Calculations on a surface O atom (bonded to Si, and to Si of the adsorbate; 0.3 Å below the adsorbate-free surface's top heavy atom) beside the adsorbed product of the step O-SiMe2Cl* + O3 → O-SiMeCl(OOOMe)* (earlier: SiMe2Cl2 binds at O-H and loses Cl as HCl) on OH-terminated α-cristobalite SiO2(101) bearing 4.9 single Si–OH groups per square nanometer (at a coverage of 0.61/nm²) with r2SCAN+rVV10 (remark: the product may have lower forms) yield a length of the O–Si bond of 1.62 Å and a d(O–Si_ads) of 1.62 Å.
With HSE06+D3(BJ)//r2SCAN+rVV10, we obtain for Au_6 on β-Si3N4(10-10) (4.5 NH2 nm⁻² and 4.5 NH nm⁻²) (lowest-energy isomer identified, without surface reaction) (remark: the same calculation in r2SCAN+rVV10 missed its lab check; may include a change of the surface itself) a binding energy per atom relative to isolated adatoms (positive = bound) of 1.38 eV.
Calculations on the aqueous cleavage of the Si-O bond of SiH3-OH by acid hydrolysis with H3O⁺ (3 further explicit waters, etchant at 1 mol/L, associative path) with DLPNO-CCSD(T)/CBS//B3LYP-D4 plus ωB97M-V/SMD solvation (remark: this method missed its lab check; probably too high, as the hydronium must stay beside the bond) yield an activation free energy at 25 °C (largest rise from the reactants or any earlier minimum) of 48.4 kJ mol⁻¹ and a base-10 logarithm of the per-bond Eyring rate in s⁻¹ at 25 °C and an etchant concentration of 1 mol L⁻¹ of 4.3.
Calculations on an O atom (neighbours Zn at 2.01 Å (which has 4 O), Zn at 2.03 Å (5 O), In at 2.05 Å (4 O), In at 2.25 Å (4 O); 2.44 Å from the defect) at an O vacancy (charge 0; the missing O was bonded to 4 In; nearest metals In at 1.7 Å, In at 1.8 Å, In at 2.5 Å, Zn at 2.9 Å and In at 2.9 Å) in amorphous indium-zinc oxide (1:2 In:Zn) (1 eV broadening applied, energy calibrant: measured ZnO peak) with LAK with a full core hole on r2SCAN geometries (remark: not checked against measurements; a learned potential made the glass; includes a lasting rearrangement of the glass) yield an O K-edge XAS peak cross-section (1st of 4 peaks) of 0.67 Mb, a σ_peak (O K-edge, 2nd of 4 peaks) of 0.75 Mb, an O K-edge NEXAFS cross section at the 3rd of 4 maxima of 0.74 Mb and an O K-edge NEXAFS peak height (absolute cross section, 4th of 4 peaks) of 0.53 Mb.
Calculations on one iridium atom incorporated on the rhodium sublattice of RhAl at 0.2 Å below the Al/Rh-terminated (110) face with rev-vdW-DF2 (remark: this method missed its lab check on pure metals) yield a formation energy of substitutional Ir on the Rh site (referenced to the elemental solids) of 0.25 eV.
Calculations on the recoil ejection of MoO from the surface of monolayer of MoS2, then modified (S replaced by 2 O: 2.9 per nm²) (kick along the outward normal to the group MoO as a whole, which has 1 Mo-S and 3 Mo-O bonds to the surface and whose Mo lies 1.53 Å below the highest atom, 1.40 nm² cell at 0 K, one trajectory after a recoil of 9.188 eV) with r2SCAN molecular dynamics yield a potential energy gain after 148.9 fs of 6.41 eV, a potential energy gain after 184.9 fs of 6.61 eV, a potential energy gain after 232.89 fs of 6.73 eV and a potential energy gain after 274.89 fs of 6.69 eV.
With ωB97M-V/SMD//B3LYP-D4, we obtain for the second intermediate in the aqueous cleavage of the Si-N bond of Si(NHSiH3)F2-NHSiH3 (a cluster model of silicon nitride) by F⁻ with NH4⁺ (3 further explicit waters, etchant at 1 mol/L, its parts already together, associative path; at this point: adduct) a Si-N Wiberg bond order (bond to the leaving group) of 0.46, an IAO atomic charge at the Si centre of 1.94 e and an IAO partial charge of the leaving nitrogen atom of -0.96 e.
With PBEsol on HSE06 geometries, we obtain for Al on In's site with added H (charge +3; 4.1 Å into the amorphous In2O3 from the interface; nearest its centre are O at 1.1 Å, Al at 1.6 Å and H at 1.6 Å) in a stack of a-HfO2 on a-In2O3 (remark: atoms' shifts narrowly missed their lab check; one small model of the interface; includes a wider rearrangement of the stack) an initial-state contribution to the defect-induced In 3d binding-energy shift of an atom 3.1 Å from the defect's center of 0.48 eV, an initial-state contribution to the defect-induced O 1s binding-energy shift of an atom 3.3 Å from the defect's center of 0.30 eV, an initial-state contribution to the defect-induced O 1s binding-energy shift of an atom 3.5 Å from the defect's center of 0.31 eV, an initial-state contribution to the defect-induced In 3d binding-energy shift of an atom 3.6 Å from the defect's center of 0.48 eV, an initial-state contribution to the defect-induced O 1s binding-energy shift of an atom 3.8 Å from the defect's center of 0.37 eV and an initial-state contribution to the defect-induced In 3d binding-energy shift of an atom 3.8 Å from the defect's center of 0.41 eV.